DFT results

HSE06 hybrid DFT predicts that ordered Cs0.4Li0.6Br(010) surface (C2/m, monoclinic) (film 8.7 angstroms in thickness) has an E_vac − E_VBM of 6.82 eV. r2SCAN meta-GGA gives a film with its surfaces parallel to the (100) planes of AgZnVO4 (thickness ~8 Å, S replacing the outermost O atoms) an E_vac − E_VBM of 6.67 eV. HSE06 hybrid DFT gives SrSnS2(010) surface (P2_1/m, monoclinic) (film 4.1 angstroms in thickness) an E_vac − E_VBM of 4.85 eV. DFT (PBEsol) predicts that BaGaAlTe4(100) surface (P4/nbm, tetragonal) (film 4.2 angstroms in thickness) has an E_vac − E_VBM of 5.26 eV. DFT (PBEsol) predicts that RbCa2Cl5(100) surface (Immm, orthorhombic) (film 10.5 angstroms in thickness) has an E_vac − E_VBM of 6.27 eV. MS-PBEl predicts that BaMgBiH(11-20) surface (P3m1, trigonal) (film 9.6 angstroms in thickness) has an E_vac − E_VBM of 4.06 eV. HSE06 hybrid DFT predicts that the (100) surface of Na3CrO4 (I-42m) (7.5 Å film) has an E_vac − E_VBM of 4.22 eV. HISS+SOC gives the (100) surface of KHBr2 (I4/mcm) (7.3 Å film) an E_vac − E_VBM of 7.89 eV. r2SCAN meta-GGA gives As substituting for Se (site 3 of 3) in a sheet of In4Se3S (1 in 12) (remark: doubtful) an E_vac − E_VBM of 6.07 eV. DFT-LDA predicts that a 2D sheet of CaSb2O4 (C2/m, monoclinic) (1L) has an E_vac − E_VBM of 5.18 eV. DFT (PBEsol) gives Te_Se (site 1 of 7) in a sheet of ordered In0.25Ga0.75Se0.875S0.125 (1-in-14 replacement) an E_vac − E_VBM of 5.78 eV. r²SCAN+D3(BJ)-ATM predicts that Ba4SiCl4(010) surface (C2/m, monoclinic) (film 9.3 angstroms in thickness) has an E_vac − E_VBM of 2.33 eV. optB88-vdW gives a 2D sheet of HfPt4S4Se6 (Cm, monoclinic) (1L) an E_vac − E_VBM of 5.35 eV. MS0 gives In2SnS(110) surface (I-42d, tetragonal) (film 8.8 angstroms in thickness) an E_vac − E_VBM of 4.65 eV. r2SCAN meta-GGA gives a (11-20) film of Ga4N3P (about 8 Å thick (on the ordered crystal's own axes), with Sb for the outermost P) an E_vac − E_VBM of 4.86 eV. TASK gives a 2D sheet of HfZrSnS6 (R3, rhombohedral) (thickness of 3 layers) an E_vac − E_VBM of 7.12 eV. HSE06 hybrid DFT predicts that rock-salt KBr(001) surface (film 19.7 angstroms in thickness) has an E_vac − E_VBM of 6.80 eV. In the lab, KBr (Fm-3m) shows an ionisation energy of 8.37 eV (photoelectric threshold). rev-vdW-DF2 predicts that a 2D sheet of ordered BiOCl0.5Br0.5 (P4mm, tetragonal) (thickness of 2 layers) (remark: doubtful) has an E_vac − E_VBM of 7.38 eV. DFT-LDA gives a 2D sheet of HfSSe (Cm, monoclinic) (thickness of 2 layers) an E_vac − E_VBM of 5.97 eV. GAM predicts that Te_Br in a sheet of YFBr2 (1-in-18 replacement) has an E_vac − E_VBM of 6.33 eV. r2SCAN meta-GGA gives ordered AlP0.5Sb0.5(110) surface (I-42d, tetragonal) (film 4.1 angstroms in thickness) an E_vac − E_VBM of 5.79 eV. HSE06 hybrid DFT gives the (010) surface of Li2PbO3 (C2/c) (13.9 Å film) an E_vac − E_VBM of 6.35 eV. WC gives neutral Mn_Cl in a sheet of CaMnCl6 (calculated in a cell of 32 atoms) (remark: doubtful: a label or description may not fit the structure that was computed) an E_vac − E_VBM of 6.29 eV. HLE16 gives the (010) surface of Si (P21/m) (9.6 Å film, hydrogen-capped) an E_vac − E_VBM of 6.27 eV.